* NbPSe (Immm): HSE06 ΔHf -0.86 eV atom⁻¹
* CMgTa3 (Pm-3m): BLYP (remark: doubtful: it includes the strain energy of another functional's geometry) ΔHf -0.05 eV atom⁻¹
* InMo2O8Rb (P-3m1): LDA ΔHf -2.29 eV atom⁻¹
* GeSSc (P4/nmm): r2SCAN ΔHf -1.34 eV atom⁻¹
* KSiTl (P-6m2): LDA (remark: doubtful: it includes the strain energy of another functional's geometry) ΔHf 0.06 eV atom⁻¹
* Mn2Sn (I4/mmm): RPA@PBEsol (remark: doubtful: it includes the strain energy of another functional's geometry) ΔHf 0.15 eV atom⁻¹
* CuLiMg2O8V2 (Amm2): PBEsol ΔHf -2.34 eV atom⁻¹
* BiPbSbZn (Cc): PBEsol ΔHf 0.14 eV atom⁻¹